DFT results

[hybrid DFT (HSE06)] Mn2Co4Ga2C, (101)-oriented film, about 8 Å thick, orientation given in the ordered crystal's axes, with nickel in place of the outermost cobalt (remark: doubtful): work function = 4.79 eV
[r2SCAN+SOC] Y2RhSn(010) surface (P2_1/m, No. 11), thickness t = 7.7 Å: work function = 3.36 eV
[DFT-LDA] CaAu4Ag2(101) surface (I4/mmm, No. 139), thickness t = 12.8 Å: work function = 4.95 eV
[DFT (r2SCAN)] WGe2(001) surface (Pnma, No. 62), thickness t = 17.1 Å: work function = 4.06 eV
[DFT (PBEsol)] Sc4Ag2CuAl(11-20) surface (R-3m, No. 166), thickness t = 9.5 Å: work function = 3.67 eV
[r2SCAN+rVV10] Pt4Ag(001) surface (C2/m, No. 12), thickness t = 12.0 Å: work function = 5.81 eV
[DFT (r2SCAN)] AuAg2SiSe4 (I-42m), (100) surface, 8.7 Å film: work function = 6.00 eV
[DFT (PBEsol)] W2N3, carbon incorporated on the nitrogen sublattice (3-fold site) in a sheet, site fraction 1/21 (remark: doubtful): work function = 6.99 eV
[rMS-RPBEl] TiNbRu3Al(010) surface (Amm2, No. 38), thickness t = 6.4 Å: work function = 4.43 eV
[DFT (r2SCAN)] Y4Ga2N, (001) film, about 15 Å thick (on the ordered crystal's own axes), with In for the outermost Y: work function = 3.56 eV
[DFT (r2SCAN)] Au4CuGa, (010)-oriented film, thickness ≈ 11 Å, indexed as {001} in the underlying tetragonal cell: work function = 4.89 eV
[DFT (r2SCAN)] NbW3S8 (Pm, No. 6), two-dimensional structure, N = 2 layers: work function = 5.93 eV
[HISS] V3Ga2(100) surface (P4/mbm, No. 127), thickness t = 13.0 Å: work function = 4.37 eV
[HISS] Zr3CAs(110) surface (Cmcm, No. 63), thickness t = 10.0 Å: work function = 3.42 eV
[DFT (PBEsol)] Pt3Ni (Pmmm), (110) surface, 8.8 Å film: work function = 5.66 eV
[DFT (PBEsol)] MoSTe, Re substituting for Mo (8-fold site) in a sheet, 1 in 12: work function = 4.05 eV